Calculated properties

Crystal & Symmetry & System & Method & Remark & Surface energy [J/m2] \\
\hline
C8KO8Y (102) surface & P4/mcc & - & r²SCAN & perhaps lowered by a distortion & 0.70 \\
As16S17 & P1 & (010) surface & r²SCAN+rVV10 & - & 0.15 \\
AuGa (011) surface & Pnma & - & PBEsol & - & 0.86 \\
GeHgNa2Se4 (100) surface & I-4 & - & r²SCAN & - & 0.24 \\
C3N2Ti8 (0001) surface & R-3m & - & r²SCAN & - & 2.47 \\
BaAl2Sb2O7 & R32 & (0001) surface & r²SCAN & may be polar & 1.80 \\
A15 Mo3Ge & Pm-3n & (321) surface & r²SCAN & - & 2.66 \\
CoGaRu (11-20) surface & P6_3/mmc & - & r²SCAN & - & 1.72 \\
potassium metaantimonate (KSbO3) & R-3 & (0001)-oriented surface & r²SCAN+rVV10 & - & 0.38 \\
Mg5P8 (021) surface & C2/m & - & r²SCAN & - & 0.78 \\
Ba4S3Cl & Cmmm & (130) surface & r²SCAN & - & 0.58 \\
rock-salt lead sulphide (110) surface & - & - & r²SCAN+rVV10 & - & 0.47 \\
NbMn2 & P63/mmc & (21-30) surface & r²SCAN & - & 2.38 \\
Mg2SeTe (01-15) surface & R3m & - & r²SCAN & may be polar & 0.58 \\
BaTcO3 & Pm-3m & (100) surface & r²SCAN & - & 1.29 \\
C2Nb2Ti (0001) surface & R-3m & - & r²SCAN & - & 2.68 \\